First-principles data

According to PBE, an AlInN2(010) slab (#26) (11.6 Å slab) has a calculated minimum direct band gap of 1.041 eV. In experiments on Al0.5In0.5N (alloy, wurtzite, P63mc), the optical gap is 2.56 eV (film, sputtered on sapphire, degenerate n-type 10^20-10^21 cm-3, Burstein-Moss shifted).